Computed values

We ran GGA-PBEsol on CaMg$_2$Y$_3$Te$_3$Se$_3$ [Cm, no. 8] and found that its polycrystalline longitudinal sound velocity is 4.373 km/s, its isotropic aggregate V$_S$ is 2.467 km/s and its elastic-constant Debye temperature T$_D$ is 279.1 K.
We ran GGA-PBEsol on ScCu$_4$In [F$\bar{4}$3m, no. 216] and found that its polycrystalline longitudinal sound velocity is 5.209 km/s, its isotropic aggregate V$_S$ is 2.885 km/s and its elastic-constant Debye temperature T$_D$ is 395.4 K.